Computed values

| formula | symmetry | theory | remark | energy of formation [eV/atom] |
|---|---|---|---|---|
| tetragonal Fe3Co2Ni3 | P-4m2 | r2SCAN | doubtful: it includes the strain energy of another functional's geometry | -0.1 |